With GGA-PBEsol, we obtain for an Al_{Pt}× center in tetragonal Y-Pt-Zn-Al compound YPtZnAl₂ (I4mm, No. 107) (25 atoms per supercell) a D(E) averaged from about 0.4 eV below to about 0.4 eV above EF of 0.437 states/eV per atom.

Calculations on orthorhombic Mg₂GeO₄ (010) (Pbam, No. 55) (d_slab = 9.0 Å) with HSE yield a calculated band gap of 5.07 eV. Experiment gives Mg2GeO4 (spinel, Fd-3m) an optical gap of 5.1 eV (film, spectroscopic ellipsometry).

With r²SCAN+rVV10, we obtain for a Mo_{S}× center (site 2 of 2) in rhombohedral Mo₂S₂SeTe (R3m, No. 160) (pure-element reservoirs, 24-atom supercell) an E_f of 5.44 eV.

Calculations on a Mo_{Sc} center (next to 3 Si and 3 Te) in rhombohedral Sc₈Si₃Te₄Se (R3̄m, No. 166) (1-in-16 replacement) with rev-vdW-DF2 (remark: doubtful: it includes the strain energy of another functional's geometry) yield a substitution energy of 2.96 eV.